Calculated properties

When HgZnO2 (P3m1) is calculated with HSE06, the calculated smallest direct gap is 0.359 eV.
We ran MACE-MPA-0 (machine-learned potential) on RuNbSi (F-43m, cubic) and found that its average volume per atom is 17.7 Å³/atom.
We ran BLYP on ordered PbZr0.5Ti0.5O3 (P4/mmm, tetragonal) and found that its calculated energy gap is 2.32 eV.
We ran HSE06 on SnSi2O6 (C2) and found that its calculated energy gap is 5.05 eV.
When WNi (P4/mmm) (-1.2% biaxial strain in the (001) plane) is calculated with PBEsol, the average volume per atom is 12.9 Å³/atom.
We ran rSCAN on Co2OS (P-6m2, hexagonal) (under 10 GPa) (remark: doubtful) and found that its N(E) within ~0.2 eV of EF is 0.420 states/eV per atom.
We ran LDA on WMoReSe9 (P3m1, trigonal) (remark: doubtful) and found that its N(E) within ~0.4 eV of EF is 0.682 states/eV per atom.
We ran PBEsol on Y2NAs (P3m1, trigonal) and found that its hole effective mass mh* harmonically averaged over directions is 1.326 m0.
We ran r2SCAN on Pb3La5 (P6_3/mcm, hexagonal) (+2.4% isotropic strain within the (0001) plane) and found that its unit-cell parameter a is 9.815 Å, its c lattice constant is 6.988 Å, its density is 7.497 g/cm^3, its mean NN distance is 3.374 Å, its min. La–1NN distance is 3.334 Å and its maximum first-shell bond length around lanthanum is 4.245 Å.
We ran PBE0+D3(BJ)-ATM on SnSiO4 (P63mc) and found that its calculated energy gap is 5.69 eV.
We ran r2SCAN on Ta2Nb2CN3 (I4/mmm) (at 10 GPa) and found that its change in cell volume is -2.816 %.
We ran PBE on TiTaO4 (Pmn21) (+2% biaxial strain in the (100) plane) and found that its N(E) within ~0.4 eV of EF is 0.454 states/eV per atom, its spin polarization P close to the Fermi level is 38.18 %, its highest spin magnetic moment among all atomic sites is 0.426 μ_B, its strain energy is 8.749 meV per atom and its direction-averaged in-plane stress σip (positive for tension) is 6.252 GPa.